First-principles data

Mg3MoO6(10-17) surface (R3, rhombohedral) was studied in r²SCAN, where its specific surface energy equals 1.12 J m⁻².
Within r2SCAN+rVV10 with HSE06 band edges, La(0001) (P6_3/mmc) on a CaMoO4(112) (I4_1/a) substrate (remark: this method failed a lab check: a barrier's change between two metals on one substrate) is found to have an n-type SBH of 0.432 eV and a p-type SBH of 4.39 eV.
NaNi4Zn8 (I4/mmm, tetragonal) was studied in r²SCAN, where its first-stage gravimetric Mg uptake capacity equals 12.5 %.
Within r2SCAN+rVV10 with HSE06 band edges, a bilayer with YOBr on top of In2Se3-tet is found to have a conduction band step from the bottom layer to the top layer of 1.84 eV.
Within r2SCAN+rVV10, the TiAl3(001) (I4/mmm)/Ni(100) (Fm-3m) interface is found to have a work of separation (WoS) of 4.91 J m⁻², a shortest distance across the interface of 2.32 Å and a contact potential of -0.769 eV.
the Na(110) (Im-3m)/CaAg(010) (Cmcm) interface, lattice match 2 was studied in r2SCAN+rVV10, where its work of separation (WoS) equals 0.613 J m⁻², its shortest distance across the interface equals 3.22 Å and its contact potential equals 0.132 eV.
Within r2SCAN+rVV10, Im-3m W(110) on F-43m ZnS(110) is found to have a shortest distance across the interface of 2.43 Å and an interface dipole of 1.01 eV.
Within r2SCAN+rVV10, I4mm BaSrTi2O6(110) [perovskite (100)] on Fm-3m CaO(100) is found to have a shortest distance across the interface of 1.87 Å.